Computed values

Ag2HgGeTe4 [I-4], -1.5% biaxial strain in the (001) plane by MACE-MPA-0 (machine-learned potential) → volume per atom 33 Å3/atom
MnAlPb [I4mm] by r2SCAN (remark: doubtful: it relaxed to a cell whose proportions differ from the given one's by over 8%) → volume per atom 20 Å3/atom
B1 BaO, (110) plane strained biaxially by +0.5% by LDA → volume per atom 20 Å3/atom
Ru$_2$SiV [P4/mmm] by r2SCAN → volume per atom 13 Å3/atom
TaNi5 [P-62m] by PET-OMat-S (machine-learned potential) → volume per atom 12 Å3/atom
Hg3STeSe [P21] by r2SCAN → volume per atom 30 Å3/atom
AgO$_3$Se [P2$_1$/m] by MACE-MPA-0 (machine-learned potential) (remark: doubtful: it relaxed to a cell whose proportions differ from the given one's by over 8%) → volume per atom 14 Å3/atom
Ir$_6$RuTi [P4/mmm] by r2SCAN → volume per atom 14 Å3/atom
Ag$_2$AuZn [I4/mmm] by r2SCAN+rVV10+SOC → volume per atom 16 Å3/atom
ordered ZnSe$_{0.125}$Te$_{0.875}$ [P3m1], (10$\bar{1}$0) plane strained biaxially by -2% by HSE06 → volume per atom 28 Å3/atom
As$_2$In$_3$Sb [Pmn2$_1$] by PBEsol → volume per atom 30 Å3/atom
GaAl2BP4 [Pmm2], at 3 GPa by GFN1-xTB (tight binding) → volume per atom 18 Å3/atom